| compound | symmetry | case | theory | result |
|---|---|---|---|---|
| SbI3Cl8 | P-1 | Se substituting for Cl (site 2 of 4), 1 in 24 | PBE+D3 | M_tot per cell 1.002 μB; largest atomic spin magnetic moment 0.421 μB |
| AlBP2 | - | free-standing 2D crystal | revPBE+D3(BJ) | EA 3.48 eV |
| monoclinic AgAl5 | C2/m, monoclinic | Cd atom occupying an Ag lattice site, 1 out of 6 | PBEsol | electronic density of states near the Fermi level (within about 0.4 eV) 0.371 states/eV per atom |
| rocksalt CsBr (001) | - | 3.6-Å-thick slab | LDA | surface energy per unit area 0.17 J m-2 |
| cubic CoGe (110) | Pm-3m, cubic | 12.2-Å-thick slab | PBEsol | electronic density of states near the Fermi level (within about 0.2 eV) 0.649 states/eV per atom; spin polarisation of the electronic states near the Fermi level -5.42 %; largest atomic spin magnetic moment 0.692 μB |
| LiNiOS | P3m1 | (11-20) surface, 4.5 Å film | PBEsol | work function 5.09 eV |
| monoclinic ScBN2 | C2/m, monoclinic | - | PBE | minimum nearest-neighbour distance 1.421 Å |
| In3Al2As5 | R3m | (11-20) surface, 8.4 Å film | LDA | ionization potential (IP) 5.30 eV |